Computed values

formula  case  method  remark  result
α-cristobalite SiO2(101) with 4.9 single silanols per nm²  N atom (in Cl2H2NV; bonded to 2 H and V; donating an H bond to O) of the adsorbed product of the step O-VCl3* + NH3 → O-VCl2(NH2)* + HCl (earlier: VCl4 binds at O-H and loses Cl as HCl), coverage 0.61 per nm²  PBEsol ΔSCF on r2SCAN+rVV10 geometries  not checked against measurements; the product may have lower forms  core-level N 1s binding-energy shift (relative to N bonded to 3 H in gaseous NH3) -1.44 eV
pristine p(2×2)-reconstructed Si(100) with buckled dimers  N atom (bonded to 2 C and Hf, and to Si of the surface; one of 2 alike) of intact adsorbed HfCp(NMe2)3, adsorbate coverage of 0.85 per nm²  r2SCAN ΔSCF on r2SCAN+rVV10 geometries  not checked against measurements; partly dissociated, with a bond stretched by over 18%  core-level N 1s binding-energy shift (relative to N bonded to 2 C and Hf in gaseous HfCp(NMe2)3, a mean over 3 such atoms) 1.70 eV; initial-state part of the N 1s shift (relative to N bonded to 2 C and Hf in gaseous HfCp(NMe2)3, a mean over 3 such atoms) 3.36 eV; final-state (screening) part of the N 1s shift (relative to N bonded to 2 C and Hf in gaseous HfCp(NMe2)3, a mean over 3 such atoms) -1.66 eV
bare (0001)-oriented β-Si3N4 surface  N atom (in C6H18N3Si; bonded to 2 C and Si, and to Si of the surface; N-C 1.49 to 1.50 Å, N-Si 2.02 Å, N-surface Si 1.81 Å) of reacted SiH(NMe2)3 (split into C6H18N3Si (on N and Si) and H (on N)), adsorbate coverage of 0.67 per nm²  HSE06 ΔSCF on r2SCAN+rVV10 geometries  not checked against measurements; the surface is metastable, as it has a lower form; other products may be lower  core-level N 1s binding-energy shift (relative to N bonded to 2 C and Si in gaseous SiH(NMe2)3) 1.86 eV
pristine p(2×2)-reconstructed Ge(100) with buckled dimers  N atom (bonded to H, N and C) of intact adsorbed benzotriazole, adsorbate coverage of 0.78 per nm²  PBEsol ΔSCF on r2SCAN+rVV10 geometries  not checked against measurements; less sure, as electrons probably drifted into a level that the hole pulls down  core-level N 1s binding-energy shift (relative to N bonded to H, C and N in gaseous benzotriazole) -0.62 eV
clean AlN(10-10) surface  surface N atom (bonded to 3 Al, and to Pt of the adsorbate; 0.1 Å above the adsorbate-free surface's top heavy atom; one of 2 alike) beside adsorbed Pt(MeCp)Me3 (with a ligand detached from its metal), adsorbate coverage of 1.08 per nm²  PBEsol ΔSCF on r2SCAN+rVV10 geometries  its lab check passed, but had no case like this; partly dissociated, with a bond stretched by over 18%  core-level N 1s binding-energy shift (relative to the substrate's own line) -0.22 eV
wurtzite gallium nitride  complex of a magnesium-on-gallium substitution and a tin-on-gallium substitution (MgGa–SnGa), charge 0, atom: N with 2 Ga at 1.93 Å, 1 Sn at 2.01 Å and 1 Mg at 2.06 Å, 2.0 Å from the defect  HSE06 ΔSCF on r2SCAN geometries  such values missed their lab check  core-level N 1s binding-energy shift (relative to the perfect crystal) -0.17 eV
bare monoclinic HfO2(001)  N atom (bonded to 2 C and Si) of intact adsorbed SiMe2(NMe2)2, coverage 0.95 per nm²  PBEsol ΔSCF on r2SCAN+rVV10 geometries  not checked against measurements; the surface is metastable, as it has a lower form; a bond of the surface opens  core-level N 1s binding-energy shift (relative to N bonded to 2 C and Si in gaseous SiMe2(NMe2)2) 0.42 eV
La2O3(0001) (hexagonal, hydroxylated, 10.0 OH/nm²)  N atom (in C6H18N3Ti; bonded to 2 C and Ti; accepting an H bond from O; one of 3 alike) of the adsorbed product of the step O-H* + Ti(NMe2)4 → O-Ti(NMe2)3* + HNMe2, adsorbate coverage of 0.83 per nm²  PBEsol ΔSCF on r2SCAN+rVV10 geometries  not checked against measurements; one of several forms of this termination; the surface is metastable, as it has a lower form; the product may have lower forms; a little less sure, as it converged slowly  core-level N 1s binding-energy shift (relative to N bonded to 2 C and Ti in gaseous Ti(NMe2)4) -1.60 eV